Simulation summary

When TS1 (aqueous Sc–O cleavage by HF2⁻, ScCl2(H2O)-OSc(OH)2(H2O) cluster model of Sc2O3) (3 further explicit waters, etchant at 1 mol/L, a path on which the metal first binds the new group; at this point: Sc-F forms) is calculated with B3LYP-D4/C-PCM, the Sc–O(leaving group) distance is 2.065 Å, the imag. freq. (abs. value) is 60 1/cm, the bond-forming Sc–F distance is 3.485 Å and the angle between the forming bond and the leaving-group bond is 88 degrees.

We ran B3LYP-D4/C-PCM on the second intermediate in the aqueous cleavage of the Sc-O bond of Sc(OH)2(H2O)-OSi(OH)3 (a cluster model of a silicate of Sc) by H2O2 (keeping its O-O bond) (3 further explicit waters, etchant at 1 mol/L, a path on which the metal first binds the new group; at this point: with the bond whole and a new group other than water on the metal) and found that its Sc–O(leaving group) distance is 2.055 Å.

When the first transition state of Sc-O bond breaking in the aqueous etching of Sc2O3 by H3PO4 (modeled with the ScF2(H2O)-OSc(OH)2(H2O) cluster) (3 further explicit waters, etchant at 1 mol/L, a path on which the metal first binds the new group; at this point: Sc-O forms) is calculated with B3LYP-D4/C-PCM, the Sc–O(leaving group) distance is 2.053 Å, the imag. freq. (abs. value) is 82 1/cm, the bond-forming Sc–O distance is 3.041 Å and the angle between the forming bond and the leaving-group bond is 78 degrees.

When the intermediate in the aqueous cleavage of the Sc-O bond of Sc(OH)F(H2O)-OSc(OH)2(H2O) (a cluster model of Sc2O3) by HCl (3 further explicit waters, etchant at 1 mol/L, its parts already together, a path on which the metal first binds the new group; at this point: with the bond whole and a new group other than water on the metal) is calculated with B3LYP-D4/C-PCM, the Sc–O(leaving group) distance is 2.105 Å, the length of the new Sc-Cl bond is 2.527 Å and the angle subtended at the central atom by the added group and the leaving group is 168 degrees.